With DFT-HSE06, we obtain for CrN in No. 139 (at 2.5 gigapascals) a magnetization M of 0.00 μB per atom.